Q: What does HSE06 give for a neutral vacant platinum site in rhombohedral Pt6Ga8Si [R-3] (30-site supercell, all Δμ = 0 relative to the elemental phases) (remark: doubtful: it includes the strain energy of another functional's geometry)?
A: The formation energy is 2.30 eV.

Q: What does SevenNet-0 (machine-learned potential) give for a neutral rhodium antisite on the nickel site in tetragonal Rh3Ni [I4/mmm] (rhodium-rich, 32 atoms/cell)?
A: The formation energy is 0.16 eV.

Q: What does vdW-DF give for a neutral Al vacancy in BaAgAlH6 [F-43m] (36-atom cell, from the pure elements) (remark: doubtful: it includes the strain energy of another functional's geometry)?
A: The formation energy is 3.23 eV.

Q: What does PET-OMat-S (machine-learned potential) give for a neutral As-on-Sb antisite (site 4 of 4) in InGa4AsSb4 [R3m] (30-atom cell, from the pure elements)?
A: The formation energy is -0.21 eV.